First-principles data

crystal, space group, system, theory, result, experiment
SiCl3, R-3, -, HSE06+BSE, binding energy of the lowest direct exciton 2.068 eV; energy of the lowest bright exciton 4.453 eV; onset of strong absorption (10 per μm) 4.602 eV; reflectance at 589 nm 7.532 %; refractive index at 589 nm 1.756, -
SiO2, P1, +1% uniaxial strain along [100], HSE06+BSE, binding energy of the lowest direct exciton 1.637 eV; refractive index at 589 nm with excitons 1.494, "unstrained SiO2 (amorphous, fused silica glass): refractive index = 1.458 (at 589 nm); unstrained SiO2 (α-quartz, P3121): exciton binding energy = 0.6 eV (single crystal, approximate, absorption edge minus first exciton peak)"
C5H5FBrN, P2_1/m, at 3 GPa, HSE06+BSE, binding energy of the lowest direct exciton 0.781 eV; energy of the lowest bright exciton 2.758 eV; refractive index at 589 nm with excitons 2.103, -
CsClF6, R-3m, -, HSE06+BSE, binding energy of the lowest direct exciton 2.969 eV; energy of the lowest bright exciton 2.455 eV; onset of strong absorption (10 per μm) 2.372 eV, -
K2ZrF4Br2, I4/mmm, -, HSE06+BSE, binding energy of the lowest direct exciton 2.630 eV; energy of the lowest bright exciton 3.406 eV; refractive index at 589 nm with excitons 1.685, -
CH3F, P2_1/c, -, HSE06+BSE, binding energy of the lowest direct exciton 3.435 eV; energy of the lowest bright exciton 7.329 eV; refractive index at 589 nm with excitons 1.438, -
Ne, P6_3/mmc, -, HSE06+BSE, binding energy of the lowest direct exciton 3.982 eV; energy of the lowest bright exciton 10.69 eV; refractive index at 589 nm with excitons 1.160, "Ne (solid, Fm-3m): exciton binding energy = 4.1 eV (single crystal, n=1 Frenkel exciton)"
Cs4F3Br, Pmmm, -, HSE06+BSE, binding energy of the lowest direct exciton 1.000 eV; energy of the lowest bright exciton 4.802 eV; refractive index at 589 nm with excitons 1.659, -